Simulation summary

Within r2SCAN, from the optical spectrum, MgZrCu2 [Fm-3m, #225] is found to have an intraband plasma energy ħω_p of 4.34 eV. Sr2Pt [Fm-3m, #225] (wavelength: 633, thickness: 10) was studied in PBEsol, from the optical spectrum, where its intraband plasma energy ħω_p equals 1.58 eV. Within r2SCAN+rVV10, from the optical spectrum, Li4RhH4 [I4/m, #87] is found to have an intraband plasma energy ħω_p of 4.05 eV. Within PBEsol, from the optical spectrum, LiCaAg [Pnma, #62] (wavelength: 350, thickness: 10) is found to have an intraband plasma energy ħω_p of 4.17 eV. Within r2SCAN+rVV10, from the optical spectrum, Li2PtTe [F-43m, #216] is found to have an intraband plasma energy ħω_p of 2.02 eV. Within PBEsol, from the optical spectrum, YPaIr2Ge4 [Immm, #71] (wavelength: 633, thickness: 10) is found to have an intraband plasma energy ħω_p of 2.23 eV. Within r2SCAN, from the optical spectrum, TaWTe4 [P-6m2, #187] is found to have an intraband plasma energy ħω_p of 1.74 eV. NbPd2Pt [I4/mmm, #139] was studied in r2SCAN, from the optical spectrum, where its intraband plasma energy ħω_p equals 4.81 eV. Na2Pt2B [P4/mbm, #127] (wavelength: 633, thickness: 10) was studied in PBEsol, from the optical spectrum, where its intraband plasma energy ħω_p equals 3.89 eV. Ba2NbO4 [I4/mmm, #139] was studied in r2SCAN+rVV10, from the optical spectrum, where its intraband plasma energy ħω_p equals 2.81 eV. Within r2SCAN+rVV10, from the optical spectrum, shandite Ni3Sn2S2 is found to have an intraband plasma energy ħω_p of 3.43 eV. Within r2SCAN+rVV10, from the optical spectrum, Mg2TiNiH6 [P4/mmm, #123] is found to have an intraband plasma energy ħω_p of 3.50 eV.